Simulation summary

When Pt on Si's site in beta-Si3N4 [P63/m] (charge -1, spin 1/2, about C1 symmetry, nucleus: N with 2 Si at 1.71 to 1.72 Å and 1 Pt at 2.04 Å, 2.04 Å from the atom with the most spin) is calculated with HSE, the isotropic part of the nitrogen-14 hyperfine tensor is 7.27 MHz, the nitrogen-14 anisotropic hyperfine parameter (A∥ − a)/2 is 1.95 MHz, the e²Qq/h (¹⁴N) is -3.71 MHz, the asymmetry parameter η is 0.76, the net spin within the atom's Voronoi cell is 0.032 electrons and the net s-electron spin within the atom's projector augmented-wave sphere is 0.003 electrons.

We ran HSE on the hydrogen–iron complex (H_i–Fe_Ga) in wurtzite gallium nitride [P63mc, #186] (charge +1, spin 5/2, about C3v symmetry, nucleus: N with 4 Ga at 2.01 to 2.08 Å and 1 Fe at 2.21 Å, 2.21 Å from the atom with the most spin) and found that its isotropic part of the nitrogen-14 hyperfine tensor is 5.99 MHz, its nitrogen-14 anisotropic hyperfine parameter (A∥ − a)/2 is 0.95 MHz, its e²Qq/h (¹⁴N) is 0.71 MHz, its asymmetry parameter η is 0.00, its net spin within the atom's Voronoi cell is 0.135 electrons and its net s-electron spin within the atom's projector augmented-wave sphere is 0.011 electrons.

We ran PBEsol on HSE06 geometries on the vacancy–aluminum complex (V_N–Al_Si) in Si2N2O (disilicon dinitride oxide) [Cmc21, #36] (charge +1, spin 1/2, about C1 symmetry, nucleus: N with 3 Si at 1.69 to 1.74 Å, 1.69 Å from the atom with the most spin) (remark: this charge is never the stable one; not fully relaxed) and found that its isotropic part of the nitrogen-14 hyperfine tensor is 10.6 MHz, its nitrogen-14 anisotropic hyperfine parameter (A∥ − a)/2 is 2.86 MHz, its e²Qq/h (¹⁴N) is -2.08 MHz and its net spin within the atom's Voronoi cell is 0.055 electrons.

When silicon incorporated on the nitrogen sublattice (Si_N) in w-aluminum nitride (charge +1, spin 1, about Cs symmetry, nucleus: N with 4 Al at 1.86 to 1.90 Å, 3.04 Å from the atom with the most spin, mean of 2 alike) is calculated with PBEsol on HSE06 geometries, the isotropic part of the nitrogen-14 hyperfine tensor is 6.98 MHz, the nitrogen-14 anisotropic hyperfine parameter (A∥ − a)/2 is 2.25 MHz, the e²Qq/h (¹⁴N) is 0.23 MHz and the net spin within the atom's Voronoi cell is 0.090 electrons.

When the hydrogen–nitrogen complex (H_i–N_C) in 4H-silicon carbide (4H polytype, charge +1, spin 1/2, on the quasi-cubic site of C, about Cs symmetry, nucleus: N with 4 Si at 1.89 to 1.92 Å, part of the defect, 2.3 Å from the atom with the most spin) is calculated with r2SCAN on HSE06 geometries (remark: this charge is never the stable one; in a test radical the isotropic part was over 25% off the all-electron value), the isotropic part of the nitrogen-14 hyperfine tensor is 8.07 MHz and the nitrogen-14 anisotropic hyperfine parameter (A∥ − a)/2 is 1.22 MHz.

We ran DD-PBE0 on HSE06 geometries on the vacancy–nitrogen complex (V_Zn–N_O) in wurtzite zinc oxide [P63mc, #186] (charge 0, spin 1/2, about C1 symmetry, nucleus: N with 1 O at 1.37 Å and 2 Zn at 1.99 Å, part of the defect and with the most spin) (remark: this charge is never the stable one) and found that its isotropic part of the nitrogen-14 hyperfine tensor is 40.3 MHz, its nitrogen-14 anisotropic hyperfine parameter (A∥ − a)/2 is 36.0 MHz, its e²Qq/h (¹⁴N) is -5.64 MHz and its net spin within the atom's Voronoi cell is 0.704 electrons.

When a vacancy on the nitrogen sublattice (V_N) in h-boron nitride (at the measured lattice, charge 0, spin 1/2, about Cs symmetry, nucleus: N with 3 B at 1.43 to 1.46 Å, 3.78 Å from the atom with the most spin, mean of 2 alike) is calculated with PBEsol on HSE06 geometries, the isotropic part of the nitrogen-14 hyperfine tensor is 1.85 MHz, the nitrogen-14 anisotropic hyperfine parameter (A∥ − a)/2 is 0.76 MHz, the e²Qq/h (¹⁴N) is 0.50 MHz and the net spin within the atom's Voronoi cell is 0.013 electrons.

When the nitrogen–gallium complex (N_O–Ga_Si) in low quartz (silica) (charge +1, spin 1/2, about C1 symmetry, nucleus: N with 1 O at 1.33 Å, 1 Si at 1.82 Å and 1 Ga at 1.95 Å, part of the defect and with the most spin) is calculated with r2SCAN on HSE06 geometries (remark: in a test radical the isotropic part was over 25% off the all-electron value), the isotropic part of the nitrogen-14 hyperfine tensor is 57.1 MHz and the nitrogen-14 anisotropic hyperfine parameter (A∥ − a)/2 is 36.1 MHz.